| Crystal | Case | Method | Remark | Result |
|---|---|---|---|---|
| W(110)-(2×1)-O (0.5 ML, threefold hollow sites) | reaction MoF6 → MoF5* + F*, 1.13 nm² cell, gas at 10 Pa | transition-state theory on rev-vdW-DF2//r2SCAN+rVV10 | this method missed its lab check on sticking probabilities; includes a rearrangement of the surface; other bonds change too; the product can fall back, so it assumes a further step that takes 1 s | log10(net TOF / s⁻¹) at 150 °C, without competing reactions 0.3; log10(net TOF / s⁻¹) at 250 °C, without competing reactions -1.6; log10(net TOF / s⁻¹) at 350 °C, without competing reactions -3.4; log10(net TOF / s⁻¹) at 450 °C, without competing reactions -4.7 |
| Ru(0001) (clean surface) | reaction Ru(chd)(CO)3 → Ru(chd)(CO)2* + CO* (Ru(chd)(CO)3 = tricarbonyl(1,3-cyclohexadiene)ruthenium) at a full inhibitor layer of ethanol (bound by EtOH → C2H5O* + ½ H2; 5.7 per nm²), less one molecule per cell,, 1.57 nm² cell, gas at 10 Pa | transition-state theory on r2SCAN+rVV10 | not checked against measurements; from a constrained structure, not a true saddle; the inhibitors move aside, over an unknown barrier; the rate leaves out the wait in a deeper state, so may be far too fast; the top may be a constrained point on the way into the layer; with estimated vibrations | log10(net TOF / s⁻¹) at 150 °C, without competing reactions -5.6; log10(net TOF / s⁻¹) at 250 °C, without competing reactions -5.2; log10(net TOF / s⁻¹) at 350 °C, without competing reactions -4.9 |
| a-HfO2 (6.7 OH/nm²) | reaction CH3O3S* + H2O → MeSO3H + OH* at a full inhibitor layer of methanesulfonic acid (bound by MeSO3H + OH* → CH3SO3* + H2O; 4.2 per nm²), 1.19 nm² cell, gas at 10 Pa | transition-state theory on ωB97M-V//r2SCAN+rVV10 | r2SCAN+rVV10 missed its lab check on layers' densities and losses; a higher saddle may lie on the way; an upper limit; one patch of a glass that a learned potential made; the loss may only thin the layer | log10(net TOF / s⁻¹) at 150 °C, without competing reactions -19.4; log10(net TOF / s⁻¹) at 250 °C, without competing reactions -15.4; log10(net TOF / s⁻¹) at 350 °C, without competing reactions -12.8; log10(net TOF / s⁻¹) at 450 °C, without competing reactions -10.8 |
| amorphous Si3N4 with 4.3 NH2 and 4.3 NH per nm² | reaction RuCpEt(CO)2 → Ru(C5H5)Et(CO)* + CO (RuCpEt(CO)2 = dicarbonyl(cyclopentadienyl)(ethyl)ruthenium) at a full inhibitor layer of acetylacetone (enol) (bound by Hacac + NH2* → C5H7O2* + NH3; 3.4 per nm²), less one molecule per cell,, 1.16 nm² cell, gas at 10 Pa | transition-state theory on rev-vdW-DF2//r2SCAN+rVV10 | not checked against measurements; a higher saddle may lie on the way; its edge-sharing tetrahedra may be unusually reactive; no saddle was found; one patch of a glass that a learned potential made; the products lie above the transition state; the slab has a lower form; with estimated vibrations | log10(net TOF / s⁻¹) at 150 °C, without competing reactions -30.4; log10(net TOF / s⁻¹) at 250 °C, without competing reactions -25.0; log10(net TOF / s⁻¹) at 350 °C, without competing reactions -21.4 |